Calculated properties

Crystal  Space group  Theory  Atomic volume [A^3/atom]
LiHfRhGe  F-43m  PET-MAD-S 1.6 (machine-learned potential)  15.0